Computed values

When K₂Ni₂Se₃O₉ [R3m, No. 160] is calculated with DFT-r2SCAN, the largest atomic magnetic moment is 1.66 Bohr magnetons, the saturation magnetization is 0.00 T and the ferromagnetic stabilization energy relative to the lowest competing magnetic order is -10 meV per magnetic atom.
When rubidium manganese chloride (RbMnCl₄) [R3̄, No. 148] is calculated with r2SCAN+U, the largest atomic magnetic moment is 3.78 Bohr magnetons, the saturation magnetization is 0.28 T and the ferromagnetic stabilization energy relative to the lowest competing magnetic order is 28 meV per magnetic atom.
When CaFeO₅P [P2₁/c, No. 14] is calculated with DFT-r2SCAN, the largest atomic magnetic moment is 3.64 Bohr magnetons, the saturation magnetization is 0.00 T and the ferromagnetic stabilization energy relative to the lowest competing magnetic order is -222 meV per magnetic atom.
We ran DFT-r2SCAN on GdMnAu2 [R-3m] and found that its largest atomic magnetic moment is 7.15 Bohr magnetons, its saturation magnetization is 0.43 T, its magnitude of the spin polarization at the Fermi level is 25 % and its ferromagnetic stabilization energy relative to the lowest competing magnetic order is -50.5 meV per magnetic atom.